Simulation summary

[r2SCAN (our DFT code, free layers: 3, k points: 12, layers: 6)] oxygen on a monolayer of Rh on Os on Ru(0001) at +3% strain: ΔE_ads(O, θ = 1/4 ML) = -2.11 eV, work-function change Δφ at 1/4 monolayer = 0.56 eV
[HSE06 (VASP, free layers: 2, layers: 4)] oxygen chemisorbed on a one-atom-thick palladium overlayer on ruthenium on the (111) face of iridium: ΔE_ads(O, θ = 1/4 ML) = -0.60 eV, energy of adsorption of additional oxygen from 1/4 up to 1/2 monolayer coverage = 0.06 eV, work-function change Δφ at 1/4 monolayer = 1.35 eV
[PET-MAD (a learned potential)] oxygen on a monolayer of Ir on Pd(111) at -3% strain: ΔE_ads(O, θ = 1/4 ML) = -3.50 eV, energy of adsorption of additional oxygen from 1/4 up to 1/2 monolayer coverage = -2.72 eV, incremental adsorption energy of O from 1/2 to 1 ML coverage = -0.95 eV, surface-normal vibrational wavenumber of O at 1/4 ML = 553 cm⁻¹
[r2SCAN (VASP, free layers: 2, k points: 12, layers: 4, spin orbit: False)] O on Ru–Os–Ru(0001): ΔE_ads(O, θ = 1/4 ML) = -2.95 eV, surface-normal vibrational wavenumber of O at 1/4 ML = 507 cm⁻¹
[r2SCAN (our DFT code, free layers: 2, k points: 12, layers: 4)] oxygen on a monolayer of Re on Os(0001) at +2% strain: ΔE_ads(O, θ = 1/4 ML) = -3.87 eV
[r2SCAN (VASP)] oxygen adsorbed on Co(0001) strained by -4.5%: ΔE_ads(O, θ = 1/4 ML) = -2.57 eV, energy of adsorption of additional oxygen from 1/4 up to 1/2 monolayer coverage = -1.34 eV
[the mean of r2SCAN and BEEF-vdW] O on Os–Rh–Os(0001): ΔE_ads(O, θ = 1/4 ML) = -2.67 eV, energy of adsorption of additional oxygen from 1/4 up to 1/2 monolayer coverage = -2.34 eV, incremental adsorption energy of O from 1/2 to 1 ML coverage = -1.63 eV, work-function change Δφ at 1/4 monolayer = -0.05 eV, surface-normal vibrational wavenumber of O at 1/4 ML = 503 cm⁻¹, energy of surface–subsurface layer interchange in the presence of chemisorbed O = -0.10 eV/atom
[the mean of r2SCAN and BEEF-vdW] -0.7%-strained Ru/Pd/Pt(111) surface (one Ru layer) with adsorbed oxygen: ΔE_ads(O, θ = 1/4 ML) = -3.22 eV, energy of surface–subsurface layer interchange in the presence of chemisorbed O = 0.36 eV/atom
[the mean of r2SCAN and BEEF-vdW] oxygen adsorbed on Pt(111) strained by +5%: ΔE_ads(O, θ = 1/4 ML) = -1.48 eV, energy of adsorption of additional oxygen from 1/4 up to 1/2 monolayer coverage = -1.10 eV, incremental adsorption energy of O from 1/2 to 1 ML coverage = -0.14 eV, work-function change Δφ at 1/4 monolayer = 0.15 eV, energy of surface–subsurface layer interchange in the presence of chemisorbed O = 0.00 eV/atom
[r2SCAN (VASP, free layers: 2, k points: 12, layers: 4)] oxygen on Re(0001) at +0.5% strain: ΔE_ads(O, θ = 1/4 ML) = -3.76 eV, work-function change Δφ at 1/4 monolayer = 0.10 eV
[BEEF-vdW (VASP, free layers: 2, k points: 12, layers: 4)] O/Al(1 ML)/Mo(110): ΔE_ads(O, θ = 1/4 ML) = -4.28 eV, surface-normal vibrational wavenumber of O at 1/4 ML = 437 cm⁻¹
[the mean of r2SCAN and BEEF-vdW] O adlayer on a monolayer Re film on Pd(111) under an imposed strain of -2%: ΔE_ads(O, θ = 1/4 ML) = -3.43 eV, energy of adsorption of additional oxygen from 1/4 up to 1/2 monolayer coverage = -3.25 eV, incremental adsorption energy of O from 1/2 to 1 ML coverage = -2.94 eV, energy of surface–subsurface layer interchange in the presence of chemisorbed O = 0.64 eV/atom
[the mean of r2SCAN and BEEF-vdW] oxygen on a monolayer of Cu on Ir(111): ΔE_ads(O, θ = 1/4 ML) = -1.93 eV, energy of adsorption of additional oxygen from 1/4 up to 1/2 monolayer coverage = -0.82 eV, energy of surface–subsurface layer interchange in the presence of chemisorbed O = 0.17 eV/atom
[r2SCAN (VASP, free layers: 2, k points: 12, layers: 4)] oxygen on Zr(0001): ΔE_ads(O, θ = 1/4 ML) = -6.30 eV, surface-normal vibrational wavenumber of O at 1/4 ML = 435 cm⁻¹
[r2SCAN (our DFT code, free layers: 2, k points: 12, layers: 4)] O/Co(1 ML)/Ni(111): ΔE_ads(O, θ = 1/4 ML) = -2.83 eV, work-function change Δφ at 1/4 monolayer = 0.41 eV
[BEEF-vdW (VASP, free layers: 3, k points: 12, layers: 6)] oxygen on a monolayer of Zn on Ru(0001): ΔE_ads(O, θ = 1/4 ML) = -1.82 eV, surface-normal vibrational wavenumber of O at 1/4 ML = 407 cm⁻¹
[PET-MAD (a learned potential)] O on Pt–Ir–Pt(111): ΔE_ads(O, θ = 1/4 ML) = -2.11 eV, energy of adsorption of additional oxygen from 1/4 up to 1/2 monolayer coverage = -1.49 eV, incremental adsorption energy of O from 1/2 to 1 ML coverage = -0.39 eV, surface-normal vibrational wavenumber of O at 1/4 ML = 458 cm⁻¹
[the mean of r2SCAN and BEEF-vdW] +3%-strained Co/Cu/Ni(111) surface (one Co layer) with adsorbed oxygen: ΔE_ads(O, θ = 1/4 ML) = -2.99 eV, surface-normal vibrational wavenumber of O at 1/4 ML = 454 cm⁻¹, energy of surface–subsurface layer interchange in the presence of chemisorbed O = 0.37 eV/atom
[the mean of r2SCAN and BEEF-vdW] oxygen adsorbed on Ni(111) strained by +4.8%: ΔE_ads(O, θ = 1/4 ML) = -2.58 eV, surface-normal vibrational wavenumber of O at 1/4 ML = 443 cm⁻¹, energy of surface–subsurface layer interchange in the presence of chemisorbed O = 0.00 eV/atom
[the mean of r2SCAN and BEEF-vdW] oxygen adsorbed on +2%-strained Ni(111) with a subsurface Cu layer: ΔE_ads(O, θ = 1/4 ML) = -2.70 eV, energy of adsorption of additional oxygen from 1/4 up to 1/2 monolayer coverage = -1.66 eV, incremental adsorption energy of O from 1/2 to 1 ML coverage = -0.09 eV, work-function change Δφ at 1/4 monolayer = 0.77 eV, surface-normal vibrational wavenumber of O at 1/4 ML = 497 cm⁻¹, energy of surface–subsurface layer interchange in the presence of chemisorbed O = 0.39 eV/atom
[r2SCAN (VASP, four layers)] oxygen chemisorbed on a one-atom-thick rhodium overlayer on ruthenium on the (0001) face of osmium: ΔE_ads(O, θ = 1/4 ML) = -2.10 eV, work-function change Δφ at 1/4 monolayer = 0.47 eV
[the mean of r2SCAN and BEEF-vdW] O adlayer on a monolayer Ag film on Au(111) under an imposed strain of +6%: ΔE_ads(O, θ = 1/4 ML) = -0.76 eV, work-function change Δφ at 1/4 monolayer = 1.09 eV, energy of surface–subsurface layer interchange in the presence of chemisorbed O = -0.032 eV/atom
[BEEF-vdW (VASP, free layers: 2, k points: 12, layers: 4)] oxygen on a monolayer of Rh on Ru(0001): ΔE_ads(O, θ = 1/4 ML) = -1.73 eV, energy of adsorption of additional oxygen from 1/4 up to 1/2 monolayer coverage = -1.10 eV, incremental adsorption energy of O from 1/2 to 1 ML coverage = -0.37 eV
[r2SCAN (VASP, free layers: 2, k points: 12, layers: 4)] oxygen on Ir(111) at +5% strain: ΔE_ads(O, θ = 1/4 ML) = -2.31 eV, energy of adsorption of additional oxygen from 1/4 up to 1/2 monolayer coverage = -1.56 eV
[the mean of r2SCAN and BEEF-vdW] oxygen on Th(111): ΔE_ads(O, θ = 1/4 ML) = -5.42 eV, energy of adsorption of additional oxygen from 1/4 up to 1/2 monolayer coverage = -5.37 eV, incremental adsorption energy of O from 1/2 to 1 ML coverage = -5.38 eV, work-function change Δφ at 1/4 monolayer = 0.00 eV, surface-normal vibrational wavenumber of O at 1/4 ML = 350 cm⁻¹, energy of surface–subsurface layer interchange in the presence of chemisorbed O = 0.00 eV/atom
[the mean of r2SCAN and BEEF-vdW] oxygen adsorbed on Ta(110) strained by -2%: ΔE_ads(O, θ = 1/4 ML) = -4.93 eV, energy of adsorption of additional oxygen from 1/4 up to 1/2 monolayer coverage = -4.73 eV, incremental adsorption energy of O from 1/2 to 1 ML coverage = -3.86 eV, work-function change Δφ at 1/4 monolayer = -0.31 eV, surface-normal vibrational wavenumber of O at 1/4 ML = 491 cm⁻¹, energy of surface–subsurface layer interchange in the presence of chemisorbed O = 0.00 eV/atom
[the mean of r2SCAN and BEEF-vdW] O/Tc(1 ML)/Re(0001): ΔE_ads(O, θ = 1/4 ML) = -3.70 eV, energy of adsorption of additional oxygen from 1/4 up to 1/2 monolayer coverage = -3.40 eV, energy of surface–subsurface layer interchange in the presence of chemisorbed O = 0.20 eV/atom
[RPA (VASP, free layers: 2, k points: 12, layers: 4)] oxygen on a monolayer of Re on Re on Al(111): ΔE_ads(O, θ = 1/4 ML) = -3.71 eV
[HSE06 (our DFT code, free layers: 3, k points: 12, layers: 7)] oxygen adsorbed on Tc(0001) strained by -3%: ΔE_ads(O, θ = 1/4 ML) = -3.55 eV, work-function change Δφ at 1/4 monolayer = 0.36 eV
[the mean of r2SCAN and BEEF-vdW] oxygen on a monolayer of Ru on Re(0001) at +1.5% strain: ΔE_ads(O, θ = 1/4 ML) = -3.01 eV, energy of adsorption of additional oxygen from 1/4 up to 1/2 monolayer coverage = -2.30 eV, incremental adsorption energy of O from 1/2 to 1 ML coverage = -1.84 eV, work-function change Δφ at 1/4 monolayer = 0.52 eV, surface-normal vibrational wavenumber of O at 1/4 ML = 459 cm⁻¹, energy of surface–subsurface layer interchange in the presence of chemisorbed O = -0.084 eV/atom
[RPA (GPAW, free layers: 2, layers: 4)] oxygen on Cu(111) at +2.7% strain: ΔE_ads(O, θ = 1/4 ML) = -1.87 eV, energy of adsorption of additional oxygen from 1/4 up to 1/2 monolayer coverage = -0.33 eV
[the mean of r2SCAN and BEEF-vdW] oxygen on a monolayer of Mo on Os(0001): ΔE_ads(O, θ = 1/4 ML) = -4.34 eV, work-function change Δφ at 1/4 monolayer = -0.05 eV, energy of surface–subsurface layer interchange in the presence of chemisorbed O = 0.68 eV/atom